Computed values

bare Mo(110), C atom (bonded to H, 2 C and Mo; one of 6 alike) of intact adsorbed Mo(C6H6)2, coverage 0.89 per nm² by r2SCAN+rVV10 (remark: partly dissociated, with a bond stretched by over 18%; at best metastable, as a reacted form is lower) => C–H bond length 1.08 Å, minimum bond distance r_min(C–C) 1.41 Å, longest C-C bond distance 1.43 Å, C–Mo bond length 2.28 Å, z − z(top heavy atom of the adsorbate-free surface) 3.8 Å
N in place of O at the 180° domain wall on (010) in polar orthorhombic (Pca21) HfO2, with the tetragonal pattern kept and the polar layers in register, charge -1, defect at (0.25, 0.75, 0.25) of the non-polar parent's cell, 3-fold O site, one defect per 53 Å² of wall, wall moving with oxygen staying in its cation tetrahedron by PBEsol on r2SCAN+rVV10 geometries (remark: not checked against measurements) => domain-wall motion barrier without the defect, for the same wall area 0.234 eV
gas-phase reaction HCl + cyclo[NHSiH2NHSiH2] → NH2SiH2NHSiH2Cl, second reactant: a molecular model of a silazane ring of two Si; surface modeled: silicon nitride by transition-state theory with Eckart tunneling on ωB97M-V//ωB97X-D3(BJ) (remark: not checked against measurements; a structure keeps a stray imaginary mode) => common logarithm of the high-pressure limiting rate coefficient in cm³ molecule⁻¹ s⁻¹ at 100 °C -16.5, common logarithm of the high-pressure limiting rate coefficient in cm³ molecule⁻¹ s⁻¹ at 200 °C -15.8, common logarithm of the high-pressure limiting rate coefficient in cm³ molecule⁻¹ s⁻¹ at 300 °C -15.4, common logarithm of the high-pressure limiting rate coefficient in cm³ molecule⁻¹ s⁻¹ at 400 °C -15.1
Ag at the coincidence boundary between Cu (111) and Ti (0001), one impurity atom per 0.66 nm², near-coincidence match of 4:3 surface cells, in-plane rotation 30°, misfit accommodated by straining the titanium -0.6% and -0.6% by RPBE (remark: the same calculation in r2SCAN missed its lab check; an idealized interface, with no sites tried inside the Ti; the conductor would break within itself first) => solute-induced change in the work of separation per solute atom in the Rice-Wang model, solute on the Ti side after fracture (negative = embrittling) -0.75 eV
perovskite BaZrO3, (001) film at -1% biaxial strain, space group I4/mcm, pseudocubic axes a ≤ b by PBEsol (remark: not checked against measurements) => cell length a 4.136 Å, unit cell parameter b 4.136 Å, lattice parameter c 4.213 Å, volume per formula unit 72.07 Å^3, average bond angle at the anions bridging octahedra 171.1 °
reaction CF3C(O)2CHC(CF3)O* → hfac* + O* on Ir(211), hfac: hexafluoroacetylacetonate by rev-vdW-DF2 (remark: not checked against measurements) => energy change of the surface reaction, each species adsorbed on its own -1.03 eV
Si(nPr)(OMe)3 adsorbed on amorphous SiO2 with 4.1 OH per nm², coverage 0.69 per nm², intact by r2SCAN+rVV10 (remark: one small patch, and a learned potential made the glass; the surface is metastable, as it has a lower form) => shortest O-H···O hydrogen bond length, from surface H to acceptor O 1.69 Å, largest-magnitude change in Si-O bond length on adsorption (signed) 0.028 Å, largest-magnitude change in C-O bond length on adsorption (signed) 0.027 Å, largest-magnitude change in Si-C bond length on adsorption (signed) -0.014 Å
the second transition state in the aqueous oxidation of the Si-Ge bond of Si(GeH3)2(OH)-GeH3 (a cluster model of SiGe) by peracetic acid, 3 further explicit waters, etchant at 1 mol/L, multistep oxidation; at this point: Ge-O forms, Si-Ge breaks and O-O breaks by B3LYP-D4/C-PCM => Si-Ge bond distance (bond to the leaving group) 2.481 Å, imaginary frequency magnitude 355 1/cm
substitutional nitrogen impurity (N_O) in amorphous In-Ga-Zn-O of composition In:Ga:Zn = 4:1:1, O site with O–In bonds of 2.07, 2.10 and 2.23 Å before defect formation, εF at the CBM, μ = ½E(N2) and ½E(O2) by DD-PBE0 (remark: a learned potential made the glass; not checked against measurements, and a related check on crystals missed; a single hole may be bound too weakly; one site in one model) => formation energy of the defect in the 0 charge state 4.72 eV
InGaZnO4 in a low-density amorphous state at 5.24 g/cm³, In atom (bonded to 4 O; 2.18 Å from the defect) at an O vacancy (charge 0; the missing O was bonded to 1 In, 1 Ga and 1 Zn; nearest metals Ga at 1.4 Å, Zn at 1.8 Å, In at 2.2 Å, Zn at 3.0 Å and In at 3.5 Å) by HSE06 on r2SCAN geometries (remark: such values missed their lab check, which had only other elements; a learned potential made the glass) => ¹¹⁵In quadrupolar coupling constant C_Q 296 MHz
In-Ga-Zn oxide (amorphous, 1:3:6 metal atomic ratio), Zn atom (bonded to 4 O; 3.78 Å from the defect) at an O vacancy (charge 0; the missing O was bonded to 1 In, 1 Ga and 2 Zn; nearest metals Ga at 1.7 Å, Zn at 1.7 Å, Zn at 1.9 Å, In at 2.8 Å and Ga at 3.5 Å) by r2SCAN (remark: such values missed their lab check; a learned potential made the glass) => ⁶⁷Zn NMR quadrupolar coupling parameter C_Q 16.7 MHz, EFG asymmetry parameter η 0.22
monoclinic HfO2 (P21/c), Ru on Hf's site, charge -1, spin 1/2, about C1 symmetry, nucleus: O with 1 Ru at 1.99 Å and 2 Hf at 2.01 to 2.11 Å, 1.99 Å from the atom with the most spin by r2SCAN on HSE06 geometries (remark: in a test radical the isotropic part was over 25% off the all-electron value) => isotropic hyperfine parameter a for ¹⁷O -1.82 MHz, anisotropic ¹⁷O hyperfine coupling constant b (A∥ = a + 2b) -6.26 MHz